## MnFe6Pt [Pmm2]
PET-OMat-S (machine-learned potential) results
bulk modulus: 111 GPa

## Ag7Au [C2/m, No. 12]
GFN1-xTB (tight binding) results
bulk modulus: 110 GPa